At the hybrid DFT (HSE06) level, the MgCN2 (110) surface (space group #122) (9.5 Å thin film) (remark: doubtful: the cells may differ in a second way, such as a distortion that only some of them made, so their differences needn't come from the stated change) shows a calculated VBM–CBM gap of 5.16 eV.

At the r²SCAN+SOC level, the RhCuSe4 (100) surface (space group #10) (4.8 Å thin film) shows a work function φ of 5.61 eV.

According to PET-OMat-S+D3(BJ) (machine-learned potential), a neutral Cd-on-As antisite (8-fold site) in CsMg2Cd2As3 (space group Pmmm) (32-atom cell, from the pure elements) has a defect formation energy of 2.11 eV.

According to PET-MAD-S 1.6 (machine-learned potential), Hf4SeS3Te4 (space group #8) (remark: doubtful: it includes the strain energy of another functional's geometry) has an excess enthalpy over a mechanical mixture of P2/m HfSTe and P2/m HfSeTe of 1.297 meV per atom.

According to BLYP+D3, the In2Se5 (100) surface (space group #87) (10.9 Å thin film) has an electron affinity (EA) of 4.23 eV.

At the r²SCAN+D3(BJ) level, substitutional Ge on the Bi site (GeBi) in SrBi2O4 (space group #166) (sublattice concentration 1/8) shows a mean dopant–nearest-neighbour distance of 1.728 Å and a per-atom volume change ΔV/V0 of -4.497 %.

According to DFT (r2SCAN), VMoAs4 (space group #8) has an average DOS within approximately ±0.4 eV of the Fermi level of 0.429 states/eV per atom.

At the hybrid DFT (HSE06) level, the W3CrB4 (010) surface (space group #44) (7.7 Å thin film) (remark: doubtful: it includes the strain energy of another functional's geometry) shows a surface energy σ of 3.56 J/m2.

At the optB88-vdW level, the TaWN (10-10) surface (space group #157) (9.0 Å thin film) shows an average DOS within approximately ±0.2 eV of the Fermi level of 0.607 states/eV per atom.

According to HISS, a neutral Ba self-interstitial (Ba_i) in BaSrPt8B2 (space group #191) (supercell of 36 atoms) (remark: doubtful: a label or description may not fit the structure that was computed) has an average DOS within approximately ±0.4 eV of the Fermi level of 0.250 states/eV per atom.

According to PET-OMat-S (machine-learned potential), substitutional Sb on the Cd site (SbCd) in wurtz-stannite Ag2CdSiS4 (sublattice concentration 1/4) has a ΔE_sub of 1.94 eV.

At the r²SCAN+SOC level, the ZnWO4 (010) surface (space group #14) (4.7 Å thin film) shows an ionization potential (IP) of 7.50 eV.

At the DFT (r2SCAN) level, the TiCo3 (0001) surface (space group #194) (6.2 Å thin film) (remark: doubtful) shows a net spin moment of 0.79 Bohr magnetons per atom.

At the SevenNet-0 (machine-learned potential) level, Ag6Al (space group R-3) shows a K0 of 92 GPa.

According to DFT (r2SCAN), substitutional Cl on the Se site (ClSe) (site 2 of 2) in Mg2Cd2Se3Te (space group #5) (sublattice concentration 1/12) has a unit-cell edge length a of 13.74 Å, a lattice parameter b of 6.174 Å, a lattice parameter c of 6.208 Å, an average nearest-neighbor distance at the 4-coordinate dopant site of 2.769 Å and a per-atom volume change ΔV/V0 of 1.195 %.

At the DFT-PBEsol level, neutral Ni on the Y site (NiY) in MgCu4Sn-type MgYNi4 (supercell size: 24 atoms, reference: pure elements) shows a defect formation energy of 2.62 eV.